Within r²SCAN+rVV10 shifted to the HSE06 gap, C12H15N3O7S (space group P2_1, #4) is found to have a direct absorption edge (α = 1 μm⁻¹) of 3.49 eV, a theoretical absorption onset energy minus bandgap of 0.01 eV, a direct absorption edge (α = 10 μm⁻¹) of 3.55 eV, a coefficient of direct absorption for 589 nm light of 0.00 per μm and a limiting efficiency of a 0.5-micrometre-thick solar cell based on the direct absorption spectrum of 1.0 %.

C16H12FeN8 (space group C2/c, #15) was studied in r²SCAN+rVV10 shifted to the HSE06 gap, where its direct absorption edge (α = 1 μm⁻¹) equals 3.39 eV, its theoretical absorption onset energy minus bandgap equals 0.00 eV, its direct absorption edge (α = 10 μm⁻¹) equals 3.69 eV, its coefficient of direct absorption for 589 nm light equals 0.00 per μm and its limiting efficiency of a 0.5-micrometre-thick solar cell based on the direct absorption spectrum equals 1.8 %.

C2H2O4Pb (space group P212121) was studied in r²SCAN+rVV10 shifted to the HSE06 gap, where its direct absorption edge (α = 1 μm⁻¹) equals 5.39 eV, its theoretical absorption onset energy minus bandgap equals 0.18 eV, its direct absorption edge (α = 10 μm⁻¹) equals 5.62 eV, its coefficient of direct absorption for 589 nm light equals 0.00 per μm and its limiting efficiency of a 0.5-micrometre-thick solar cell based on the direct absorption spectrum equals 0.0 %.

H3 K1 Na1 Rb1 (space group P2_1/m, #11) was studied in r²SCAN shifted to the HSE06 gap, where its direct absorption edge (α = 1 μm⁻¹) equals 4.32 eV, its theoretical absorption onset energy minus bandgap equals 0.22 eV, its direct absorption edge (α = 10 μm⁻¹) equals 4.78 eV, its coefficient of direct absorption for 589 nm light equals 0.00 per μm and its limiting efficiency of a 0.5-micrometre-thick solar cell based on the direct absorption spectrum equals 0.0 %.

gamma-LiAlO2 was studied in r²SCAN shifted to the HSE06 gap, where its direct absorption edge (α = 1 μm⁻¹) equals 7.14 eV, its theoretical absorption onset energy minus bandgap equals 0.59 eV, its direct absorption edge (α = 10 μm⁻¹) equals 7.55 eV, its coefficient of direct absorption for 589 nm light equals 0.00 per μm and its limiting efficiency of a 0.5-micrometre-thick solar cell based on the direct absorption spectrum equals 0.0 %.

Within r²SCAN+U shifted to the HSE06 gap, double perovskite Sr2CoUO6 is found to have a direct absorption edge (α = 1 μm⁻¹) of 3.86 eV, a theoretical absorption onset energy minus bandgap of 0.87 eV, a direct absorption edge (α = 10 μm⁻¹) of 3.97 eV, a coefficient of direct absorption for 589 nm light of 0.00 per μm and a limiting efficiency of a 0.5-micrometre-thick solar cell based on the direct absorption spectrum of 0.7 %.

Within r²SCAN+rVV10 shifted to the HSE06 gap, C32H22Cl2N2O4Pd (space group P-1, #2) is found to have a direct absorption edge (α = 1 μm⁻¹) of 2.98 eV, a theoretical absorption onset energy minus bandgap of 0.06 eV, a direct absorption edge (α = 10 μm⁻¹) of 3.84 eV, a coefficient of direct absorption for 589 nm light of 0.00 per μm and a limiting efficiency of a 0.5-micrometre-thick solar cell based on the direct absorption spectrum of 4.4 %.

Al1 F9 In2 (space group P321, #150) was studied in r²SCAN shifted to the HSE06 gap, where its direct absorption edge (α = 1 μm⁻¹) equals 7.55 eV, its theoretical absorption onset energy minus bandgap equals 0.56 eV, its direct absorption edge (α = 10 μm⁻¹) equals 7.98 eV, its coefficient of direct absorption for 589 nm light equals 0.00 per μm and its limiting efficiency of a 0.5-micrometre-thick solar cell based on the direct absorption spectrum equals 0.0 %.

Within r²SCAN shifted to the HSE06 gap, Hf2 N2 O1 (space group P1, #1) is found to have a direct absorption edge (α = 1 μm⁻¹) of 3.68 eV, a theoretical absorption onset energy minus bandgap of 0.66 eV, a direct absorption edge (α = 10 μm⁻¹) of 4.09 eV, a coefficient of direct absorption for 589 nm light of 0.00 per μm and a limiting efficiency of a 0.5-micrometre-thick solar cell based on the direct absorption spectrum of 1.0 %.

Within r²SCAN shifted to the HSE06 gap, Ce1 I3 O9 (space group P2_1/c, #14) is found to have a direct absorption edge (α = 1 μm⁻¹) of 3.22 eV, a theoretical absorption onset energy minus bandgap of 0.07 eV, a direct absorption edge (α = 10 μm⁻¹) of 6.43 eV, a coefficient of direct absorption for 589 nm light of 0.00 per μm and a limiting efficiency of a 0.5-micrometre-thick solar cell based on the direct absorption spectrum of 1.9 %.

Within r²SCAN shifted to the HSE06 gap, Be2GeCl6 (space group C2/c) is found to have a direct absorption edge (α = 1 μm⁻¹) of 4.80 eV, a theoretical absorption onset energy minus bandgap of 0.49 eV, a direct absorption edge (α = 10 μm⁻¹) of 4.88 eV, a coefficient of direct absorption for 589 nm light of 0.00 per μm and a limiting efficiency of a 0.5-micrometre-thick solar cell based on the direct absorption spectrum of 0.0 %.

Within r²SCAN+rVV10 shifted to the HSE06 gap, Br1 Ga1 S1 (space group Pca2_1, #29) is found to have a direct absorption edge (α = 1 μm⁻¹) of 3.90 eV, a theoretical absorption onset energy minus bandgap of 0.04 eV, a direct absorption edge (α = 10 μm⁻¹) of 4.42 eV, a coefficient of direct absorption for 589 nm light of 0.00 per μm and a limiting efficiency of a 0.5-micrometre-thick solar cell based on the direct absorption spectrum of 0.1 %.